Calculated properties

RPBE//r2SCAN+rVV10 gives the reaction O-Zr(NEtMe)3* + NH2 → O-Zr(NEtMe)2(NMeCHMe)* + NH3 (hydrogen abstraction by a radical; following O-H* + Zr(NEtMe)4 → O-Zr(NEtMe)3* + HNEtMe; the grafted Zr is bonded to one O and one OH of the surface) on α-cristobalite SiO$_{2}$(101) surface with 4.9 single silanol groups/nm² (1.63 nm² cell) (remark: not checked against measurements) a reaction energy after byproduct desorption, relative to the separated reactants of -0.98 eV, a reaction energy at the best site found, after byproduct desorption and relative to the separated reactants of -1.14 eV, an energy of reaction with all products still adsorbed, relative to the isolated reactants of -0.94 eV and a volatile by-product desorption energy of -0.04 eV.
HSE06-D3//r2SCAN+rVV10 gives SiF4 adsorbed on GaN(0001), with OH on three in four of the top Ga atoms and H2O on the rest (coverage 0.95 per nm², intact) (remark: not checked against measurements; the slab has an unscreened polarization field; the surface is metastable, as it has a lower form; a bond of the surface opens) an energy of adsorption, negative when adsorption is favorable of -1.06 eV.
optB88-vdW on rev-vdW-DF2 geometries gives an ordered monolayer of the alcohol C12H26O (R-OH → RO* + ½ H2, R = dodecyl) on bare Ta(110) substrate (5.21 molecules per nm², 2 per cell) (remark: not checked against measurements) a grafting energy per molecule from the vapour onto the ungrafted surface (favourable when negative) of -3.48 eV.
r²SCAN predicts that Au1 Cu1 (110) (space group P4/mmm) (L10 structure, 17.1 Å slab, relaxed in the 1×1 cell, cut between atomic planes 1.42 Å apart, with Cu outermost on one side and Au on the other, on the side cut with Cu outermost, for the Au atom 1.15 Å below the outermost atom) has an outward displacement from the ideal bulk position of 0.05 Å, a magnitude of the lateral shift from the unrelaxed bulk position of 0.00 Å, a Bader charge of -0.42 e and a closest Au-Cu contact of 2.564 Å.
HSE06 on r2SCAN geometries gives an O atom (bonded to 1 In and 2 Ga; 2.95 Å from the defect) at an O vacancy holding one H (charge -1; as H on metal; the missing O was bonded to 3 Ga; nearest metals Ga at 1.8 Å, Ga at 1.8 Å, Ga at 2.0 Å, Ga at 3.3 Å and Ga at 3.6 Å) in amorphous oxide of In and Ga in the atomic ratio 1:5 (remark: such values missed their lab check; a learned potential made the glass; metals trap two of the electrons, and in HSE06 such forms are almost never as stable as charge +1) a ¹⁷O C_Q of 6.20 MHz.
binary-encounter-Bethe (BEB) theory on G0W0 levels//ωB97X-D3(BJ) gives gaseous MoOF4 (name: tetrafluorooxomolybdenum) (remark: not checked against measurements) a total cross section for ionization by electron impact at 200 eV of 9.07 Å², a total cross section for ionization by electron impact at 500 eV of 6.03 Å² and a total cross section for ionization by electron impact at 1000 eV of 3.85 Å².
RPBE+D4 predicts that diffusion of the interstitial H in bulk CoSi2 (remark: the same calculation in r2SCAN missed its lab check) has an activation barrier for migration of 0.33 eV.
DD-PBE0 gives H interstitial in 1:1:2 (In:Ga:Zn) amorphous In-Ga-Zn oxide (Fermi level at the conduction band minimum, against ½H2) (remark: a learned potential made the glass; the activation energy is too high, to judge by measurements) a standard deviation over samples of the lowest formation energy plus long-range migration barrier, charge +1 of 0.10 eV.